Simulation summary

single Cr adatom on a freestanding 1T-HfS2 monolayer by HSE (remark: such sites, shapes and spins missed their lab check) → height of the Cr atom above the sheet's outer atomic plane (charge +1) 1.09 Å, Bader charge of the Cr atom (charge +1) 0.93 e, net spin moment (charge 0) 4 μB, distance from the Cr atom to its nearest neighbour, S (charge 0) 2.37 Å, height of the Cr atom above the sheet's outer atomic plane (charge 0) 1.01 Å, Bader charge of the Cr atom (charge 0) 0.91 e